DFT results

With r²SCAN, we obtain for Cu$_2$Si$_2$As$_3$P [Pmn2$_1$, no. 31] a cell volume per atom of 19.5 A^3/atom.